Formula	Space group	System	Functional	Remark	Result
Zr grain-boundary diffusion in the Σ = 11 (113)[1-10] symmetric tilt GB of FCC Rh	-	-	PBEsol	the same calculation in r2SCAN missed its lab check	Zr_Rh–V_Rh pair migration barrier along [1-10] 1.75 eV; Zr_Rh–V_Rh pair migration barrier along [33-2] 2.57 eV
anatase TiO₂(001) ALD starting surface with 4.7 terminal hydroxyls (OH) per nm²	-	reaction O-H* + Ti(OMe)4 → O-Ti(OMe)3* + MeOH (first ligand exchange), 1.28 nm² cell	HSE06-D3(BJ)//r2SCAN+rVV10	r2SCAN+rVV10 missed its lab check on barriers; a higher saddle may lie on the way	activation barrier from the adsorbed state 0.85 eV; ETS relative to separated reactants -1.46 eV; reverse activation energy from the adsorbed products 0.03 eV; maximum uphill energy along the full pathway through desorption, from any state to any later one 1.02 eV
Al(N(CH₃)₂)2(C5H5)* → Al(N(CH₃)₂)(C5H5)* + N(CH₃)₂* on CoAl(110) (Al/Co termination)	-	-	harmonic transition-state theory on optB88-vdW//rev-vdW-DF2	the same calculation in rev-vdW-DF2 missed its lab check on barriers; an adsorbate's ring lies on the surface, and has nearly left its metal	log10 of the backward rate constant in site⁻¹ s⁻¹ at 300 °C and unit coverages 6.7
amorphous oxide of In and Zn in the atomic ratio 1:1	-	O atom (bonded to 1 In and 3 Zn at 1.95 to 2.13 Å), defect-free, quenched sample 7	r2SCAN with semicore states	such values missed their lab check; a learned potential made the glass	¹⁷O quadrupole coupling constant (C_Q) 2.18 MHz
Ir(111) (clean)	-	band of the C-H stretch of CH bonded to two C and Ru (the higher in wavenumber of 2 such; 6 modes per cell) at the reacting site after the step Ru(EtCp)2 → C14H17Ru* + H* (Ru(EtCp)2 dissociates at a C-H bond of an ethyl's CH3), 1.0 nm² cell	PBEsol	such values missed their lab check in r2SCAN+rVV10; the product may have lower forms	intensity-weighted band centre (harmonic) 3149 1/cm
gas-phase proton-transfer reaction GaH(CH₃)₂ + H₂ → GaH₂(CH₃) + CH₄	-	-	r2SCAN-D4//ωB97X-D3(BJ)	-	ΔrH(298 K) -23.1 kJ mol⁻¹
cubic ordered InAs₀.₂₅P₀.₇₅	P-43m	Bi atom occupying a P lattice site, an ordered alloy	r2SCAN+rVV10 with HSE06 band edges	-	sole stable charge state 0.00 e
tungstenite (tungsten(IV) sulfide)	P6₃/mmc	S vacancy, net spin 0 μB at charge 0 and 1 μB at charge -1	HSE06	-	(0/−1) defect level above the top of the valence band 1.07 eV; (0/−1) defect level below the bottom of the conduction band 0.44 eV
4H-carborundum	-	Ir atom occupying a Si lattice site, 4H polytype, charge -1, spin 1, on the hexagonal site of Si, about Cs symmetry, nucleus: Si with 4 C at 1.85 to 1.90 Å, 3.08 Å from the atom with the most spin, mean of 2 alike	r2SCAN on HSE06 geometries	the ground state is unsure	N↑ − N↓ in the atom's Voronoi cell 0.037 electrons
amorphous oxide of Ga and Zn in the atomic ratio 1:2	-	O atom (bonded to 3 Zn; 3.89 Å from the defect) at interstitial H (charge -1; as H on metal; nearest metals Zn at 1.6 Å, Zn at 1.7 Å, Zn at 2.0 Å, Zn at 2.7 Å and Zn at 3.4 Å)	r2SCAN	such values missed their lab check; a learned potential made the glass; usually not the lowest form at this charge; the sign means little, as η is near 1	¹⁷O quadrupole coupling constant (C_Q) 3.99 MHz; electric field gradient asymmetry parameter 0.92
C-type yttrium sesquioxide	-	vanadium atom occupying an Y lattice site, on the Y site with 6 O neighbours at a mean 2.28 Å, net spin 2 μB at charge 0 and 3 μB at charge -1	r2SCAN	from an extrapolated curve; such barriers missed their lab check, and real ones can be far lower	classical e⁻ capture barrier (CCD curve crossing, q_initial = 0) 0.00 eV
m-zirconium(IV) oxide	-	Cl atom occupying an O lattice site neighboring a Hf atom occupying a Zr lattice site, charge 0, spin 1/2, on the O site with 3 Zr at a mean 2.09 Å, about C1 symmetry, nucleus: Zr with 7 O at 2.06 to 2.29 Å, 3.12 Å from the atom with the most spin	PBEsol on HSE06 geometries	not checked against measurements	quadrupole interaction constant eQV_zz/h for zirconium-91 -8.52 MHz
metal-insulator-metal stack (amorphous Al₂O₃, W(110) electrodes, O excess of 6.2 atoms/nm²)	-	O atom (bonded to 3 Al at 1.75 to 1.80 Å; 2.4 Å from the defect's centre; 3.4 Å into the amorphous Al2O3 from the electrode's outer plane) at F on O's site (1.8 Å into the amorphous Al2O3 from the electrode's outer plane) in a stack	r2SCAN ΔSCF	atoms' shifts narrowly missed their lab check; one small model of the interface; the stack has a lower, rebuilt form; includes a wider rearrangement of the stack; atoms move off their sites	change in the same atom's O 1s binding energy on introducing the defect -0.49 eV
OH/H-terminated AlN(10-10) (one OH on each surface Al, one H on each surface N)	-	band of the bend of NH bonded to three Al (the higher in wavenumber of 2 such; one mode per cell) at the reacting site before the step O-H* + HfCl4 → O-HfCl3* + HCl, 0.9 nm² cell	HSE06-D3(BJ)	not checked against measurements; this method's intensities are noisy here, and weak ones by twofold or more	IR intensity per cell from the dynamic dipole normal to the surface 0.1 km/mol
amorphous oxide of In and Zn in the atomic ratio 2:1	-	O atom (neighbours Zn at 1.94 Å (which has 4 O), In at 2.11 Å (6 O), In at 2.15 Å (5 O)), defect-free, quenched sample 3, 1 eV broadening, energy scale calibrated to ZnO's measured peak	LAK with a full core hole on r2SCAN geometries	not checked against measurements; a learned potential made the glass	oxygen K-edge photoabsorption cross section at peak 1 of 2 0.79 Mb; X-ray absorption cross-section σ at the 2nd of 2 O K-edge peaks 0.74 Mb
NbB2	P6/mmm	F migration by the interstitial mechanism	r2SCAN	not checked against measurements; the real crystal is probably full of vacancies, unlike this ideal one	energy barrier to diffusion parallel to the (001) plane uncorrected for zero-point vibrations 0.42 eV; ZPE-corrected diffusion barrier in the (001) plane 0.40 eV